Computed values

[rev-vdW-DF2] reaction Al(CH3CH(CH2)CH3)(EtCp)* → Al(CH3CH(CH2)CH3)* + (EtCp)* on Al-terminated RuAl(100): Al-C bond length in the transition state (breaking bond) = 2.80 Å, modulus of the imaginary harmonic frequency of the transition structure on a rigid slab = 54 1/cm, transition-state net Bader charge of the adsorbate = -2.31 e, ZPE(TS) − ZPE(reactant state) = -0.04 eV
[rev-vdW-DF2] reaction Al(N(CH3)2)2(CH3)* → Al(N(CH3)2)2* + CH3* on Al-terminated γ-TiAl(110) (remark: the saddle has no imaginary mode on a rigid slab): Al-C bond length in the transition state (breaking bond) = 3.68 Å, transition-state net Bader charge of the adsorbate = -1.63 e, ZPE(TS) − ZPE(reactant state) = -0.06 eV
[rev-vdW-DF2] Al(CH₂CHCH₂)I* → AlI* + CH₂CHCH₂* on Al/Ir-terminated IrAl(110): Al-C bond length in the transition state (breaking bond) = 2.98 Å, modulus of the imaginary harmonic frequency of the transition structure on a rigid slab = 123 1/cm, transition-state net Bader charge of the adsorbate = 0.45 e, ZPE(TS) − ZPE(reactant state) = -0.02 eV